Simulation summary

| Crystal | Case | Theory | Remark | Result |
|---|---|---|---|---|
| reaction Mo(PhEt)2* → Mo(cyclo[C(CHCH3)CHCHCHCHCH])(PhEt)* + H* on Mo(110) precovered with 4.6 H per nm² | 1.75 nm² cell, PhEt: ethylbenzene | harmonic transition-state theory on r2SCAN+rVV10//rev-vdW-DF2 | the same calculation in rev-vdW-DF2 missed its lab check on clean surfaces' barriers; may be too fast, as any rise to the separated fragments isn't counted | log10 of the rate constant of the forward reaction in s⁻¹ at 200 °C 12.0; log10 of the rate constant of the forward reaction in s⁻¹ at 300 °C 12.2; log10 of the rate constant of the forward reaction in s⁻¹ at 400 °C 12.4 |
| elementary step CHCHC(CC)CHCHCC* + * → CCHC(CC)CHCHCC* + H* on Ru(0001) | - | harmonic transition-state theory on r2SCAN+rVV10//rev-vdW-DF2 | the same calculation in rev-vdW-DF2 missed its lab check on barriers | log10 of the rate constant of the forward reaction in s⁻¹ at 200 °C 8.8; log10 of the rate constant of the forward reaction in s⁻¹ at 300 °C 9.6; log10 of the rate constant of the forward reaction in s⁻¹ at 400 °C 10.2; lg(k_rev/s⁻¹) at 300 °C, site-normalised, unit coverages 5.6 |
| elementary step SiH3OC(CH3)(CHC(CH3)(O))* → SiH2OC(CH3)(CHC(CH3)(O))* + H* over the Ni(111) slab | - | harmonic transition-state theory on rev-vdW-DF2 | this method missed its lab check on barriers; a lower, chelated state may have been missed; it probably has a faster way to split; no saddle was found on the path; further bonds break past the saddle | log10 of the rate constant of the forward reaction in s⁻¹ at 200 °C 13.0; log10 of the rate constant of the forward reaction in s⁻¹ at 300 °C 13.1; log10 of the rate constant of the forward reaction in s⁻¹ at 400 °C 13.1 |
| the reaction O2* → 2 O* on Ir(111) precovered with 1.9 acac per nm² | 1.61 nm² cell, acac: acetylacetonate | harmonic transition-state theory on r2SCAN+rVV10//rev-vdW-DF2 | the same calculation in rev-vdW-DF2 missed its lab check on clean surfaces' barriers; an adsorbed state may be short-lived; the barrier may be too high, as the path starts above the reactants' lowest state | log10 of the rate constant of the forward reaction in s⁻¹ at 200 °C 8.2; log10 of the rate constant of the forward reaction in s⁻¹ at 300 °C 9.1; log10 of the rate constant of the forward reaction in s⁻¹ at 400 °C 9.7 |
| elementary step cyclo[CCH(O)CH2CH2CCHCH2CH2]* → cyclo[CCH(O)CH2CH2CCHCH2CH]* + H* on the Rh(111) surface | - | harmonic transition-state theory on RPBE//rev-vdW-DF2 | - | log10 of the rate constant of the forward reaction in s⁻¹ at 200 °C 10.5; log10 of the rate constant of the forward reaction in s⁻¹ at 300 °C 11.0; log10 of the rate constant of the forward reaction in s⁻¹ at 400 °C 11.3; lg(k_rev/s⁻¹) at 300 °C, site-normalised, unit coverages 7.1 |
| splitting of surface-bound SiHBr into surface-bound SiH and one bromine adatom on the silicon/titanium-terminated (131) face of C54 TiSi2 (a-axis shortest, c-axis longest) | - | harmonic transition-state theory on rev-vdW-DF2 | this method missed its lab check on barriers | log10 of the rate constant of the forward reaction in s⁻¹ at 200 °C 12.2; log10 of the rate constant of the forward reaction in s⁻¹ at 300 °C 12.3; log10 of the rate constant of the forward reaction in s⁻¹ at 400 °C 12.3; lg(k_rev/s⁻¹) at 300 °C, site-normalised, unit coverages 6.4 |
| reaction cyclo[CCCHCHCH]* → CHCHCHCC* on Al-terminated θ-CuAl2(001) | - | harmonic transition-state theory on rev-vdW-DF2 | this method missed its lab check on barriers; the surface itself rearranges | log10 of the rate constant of the forward reaction in s⁻¹ at 200 °C -3.9; log10 of the rate constant of the forward reaction in s⁻¹ at 300 °C -0.9; log10 of the rate constant of the forward reaction in s⁻¹ at 400 °C 1.2 |
| reaction of adsorbed Si3H8 with adsorbed Cl to give adsorbed SiH3SiH2SiH2 and HCl on the Si-terminated hexagonal MoSi2(10-11) surface | - | harmonic transition-state theory on r2SCAN+rVV10//rev-vdW-DF2 | the same calculation in rev-vdW-DF2 missed its lab check on barriers; a lower path, on which other bonds change too, may exist | log₁₀(k1/s⁻¹), forward step, per site with θ = 1 for each adsorbed reactant, T = 200 °C -6.0; log₁₀(k1/s⁻¹), forward step, per site with θ = 1 for each adsorbed reactant, T = 300 °C -2.8; log₁₀(k1/s⁻¹), forward step, per site with θ = 1 for each adsorbed reactant, T = 400 °C -0.5 |